{"formula": "TaIr", "sg": "Cmcm", "xc": "HSE03", "lowest Γ-point phonon frequency excluding acoustic modes (imaginary reported as negative) [cm^-1]": 115.5}
{"formula": "Pt4Co4Al", "sg": "I4/mmm", "xc": "SevenNet-0 (machine-learned potential)", "lowest Γ-point phonon frequency excluding acoustic modes (imaginary reported as negative) [cm^-1]": 59.87}
{"formula": "Rh2CoAl4", "sg": "P4/mmm", "xc": "MACE-MPA-0 (machine-learned potential)", "lowest Γ-point phonon frequency excluding acoustic modes (imaginary reported as negative) [cm^-1]": 122.3}
{"formula": "AgZnTe2", "sg": "I-42d", "xc": "PET-OMat-S (machine-learned potential)", "lowest Γ-point phonon frequency excluding acoustic modes (imaginary reported as negative) [cm^-1]": 37.23}
{"formula": "Cu6TaVTe8", "sg": "P-4m2", "xc": "MACE-MPA-0 (machine-learned potential)", "lowest Γ-point phonon frequency excluding acoustic modes (imaginary reported as negative) [cm^-1]": 42.06}
{"formula": "RbPuCO5", "sg": "P63/mmc", "xc": "MACE-MPA-0 (machine-learned potential)", "lowest Γ-point phonon frequency excluding acoustic modes (imaginary reported as negative) [cm^-1]": 37.47}
{"formula": "Mg3YLu2Rh2Au", "sg": "Amm2", "xc": "PET-OMat-S (machine-learned potential)", "lowest Γ-point phonon frequency excluding acoustic modes (imaginary reported as negative) [cm^-1]": 65.63}
{"formula": "Mo5Mn3", "sg": "P4/mmm", "xc": "PET-OMat-S (machine-learned potential)", "lowest Γ-point phonon frequency excluding acoustic modes (imaginary reported as negative) [cm^-1]": 57.26}
{"formula": "Mg2Hg2Zn3CuS8", "sg": "Pm", "xc": "PET-OMAD-S (machine-learned potential)", "lowest Γ-point phonon frequency excluding acoustic modes (imaginary reported as negative) [cm^-1]": 21.53}
{"formula": "ZnSiO3", "sg": "R32", "case": "-1.5% biaxial strain in the (0001) plane, other dimensions held", "xc": "GGA-PBEsol", "lowest Γ-point phonon frequency excluding acoustic modes (imaginary reported as negative) [cm^-1]": 97.84, "mean clamped-ion dielectric constant": 3.836, "direction-averaged n(0)": 1.959, "birefringence (ne − no)": -0.039, "experiment": "unstrained ZnSiO3 (amorphous): refractive index 1.65 (at 589 nm)"}
{"formula": "Ga4AlBAs6", "sg": "P3m1", "xc": "PET-OMat-S (machine-learned potential)", "lowest Γ-point phonon frequency excluding acoustic modes (imaginary reported as negative) [cm^-1]": 38.98}
{"formula": "CaOsF6", "sg": "R-3m", "xc": "GGA-PBEsol", "lowest Γ-point phonon frequency excluding acoustic modes (imaginary reported as negative) [cm^-1]": -57.20}
{"formula": "C3H6N8", "sg": "P-1", "case": "at 1 GPa", "xc": "r²SCAN+D3(BJ)", "lowest Γ-point phonon frequency excluding acoustic modes (imaginary reported as negative) [cm^-1]": 57.79}
{"formula": "CBrAs", "sg": "R3m", "xc": "rVV10", "lowest Γ-point phonon frequency excluding acoustic modes (imaginary reported as negative) [cm^-1]": 56.02}
{"formula": "Mn4Co5", "sg": "I4/mmm", "xc": "GGA-PBEsol", "lowest Γ-point phonon frequency excluding acoustic modes (imaginary reported as negative) [cm^-1]": 114.3}
{"formula": "Hf2CoPd3Ge3", "sg": "Amm2", "xc": "SevenNet-l3i5 (machine-learned potential)", "remark": "doubtful: it relaxed to a cell whose proportions differ from the given one's by over 8%", "lowest Γ-point phonon frequency excluding acoustic modes (imaginary reported as negative) [cm^-1]": 38.84}
{"formula": "MgZrCuRh", "sg": "P-42m", "xc": "GGA-PBEsol", "lowest Γ-point phonon frequency excluding acoustic modes (imaginary reported as negative) [cm^-1]": 44.29}
{"formula": "LiAgNaTaTe4", "sg": "P222", "xc": "PET-OMAD-S (machine-learned potential)", "lowest Γ-point phonon frequency excluding acoustic modes (imaginary reported as negative) [cm^-1]": 15.76}
{"formula": "LiIrSi2O6", "sg": "R3", "xc": "GGA-PBEsol", "lowest Γ-point phonon frequency excluding acoustic modes (imaginary reported as negative) [cm^-1]": 238.0}
{"formula": "Y2Zn2Cu", "sg": "C2/m", "xc": "PET-OMat-S (machine-learned potential)", "lowest Γ-point phonon frequency excluding acoustic modes (imaginary reported as negative) [cm^-1]": 64.19}
{"formula": "In3GaAsSb3", "sg": "R3m", "xc": "PET-OMat-S (machine-learned potential)", "lowest Γ-point phonon frequency excluding acoustic modes (imaginary reported as negative) [cm^-1]": 25.82}
{"formula": "ordered In0.4Ga0.6P", "sg": "Imm2", "xc": "MACE-MPA-0 (machine-learned potential)", "lowest Γ-point phonon frequency excluding acoustic modes (imaginary reported as negative) [cm^-1]": 64.67}
{"formula": "Ti7AlN2", "sg": "Fm-3m", "xc": "GGA-PBEsol", "lowest Γ-point phonon frequency excluding acoustic modes (imaginary reported as negative) [cm^-1]": 97.45}
{"formula": "Cs2AgAuSe2", "sg": "P-6m2", "xc": "PET-MAD-S 1.6 (machine-learned potential)", "lowest Γ-point phonon frequency excluding acoustic modes (imaginary reported as negative) [cm^-1]": 34.72}
{"formula": "Cd3SnZnTe5", "sg": "R3m", "xc": "PET-OMat-S (machine-learned potential)", "lowest Γ-point phonon frequency excluding acoustic modes (imaginary reported as negative) [cm^-1]": -32.33}
{"formula": "Ba2ZnAsBi", "sg": "Cmc21", "xc": "MACE-MPA-0 (machine-learned potential)", "lowest Γ-point phonon frequency excluding acoustic modes (imaginary reported as negative) [cm^-1]": 30.62}
{"formula": "SrC2", "sg": "P-1", "case": "on the lattice of CaC2", "xc": "GGA-PBEsol", "lowest Γ-point phonon frequency excluding acoustic modes (imaginary reported as negative) [cm^-1]": 255.7, "mean clamped-ion dielectric constant": 4.382, "direction-averaged n(0)": 2.093}
{"formula": "HgCdSeTe", "sg": "Pmn21", "xc": "Stillinger-Weber (force field)", "lowest Γ-point phonon frequency excluding acoustic modes (imaginary reported as negative) [cm^-1]": 44.11}
{"formula": "Zr3MoCN3", "sg": "P4/mmm", "xc": "GGA-PBEsol", "lowest Γ-point phonon frequency excluding acoustic modes (imaginary reported as negative) [cm^-1]": 50.71}
{"formula": "PdNi3Sn3", "sg": "Cm", "xc": "PET-OMat-S (machine-learned potential)", "lowest Γ-point phonon frequency excluding acoustic modes (imaginary reported as negative) [cm^-1]": 61.32}
{"formula": "Fe3In", "sg": "Pm-3n", "xc": "PET-OMat-S (machine-learned potential)", "lowest Γ-point phonon frequency excluding acoustic modes (imaginary reported as negative) [cm^-1]": 25.38}
{"formula": "Bi2O2ClBr", "case": "2D slab, -2% biaxial strain in its plane", "xc": "GGA-PBEsol", "lowest Γ-point phonon frequency excluding acoustic modes (imaginary reported as negative) [cm^-1]": 73.37}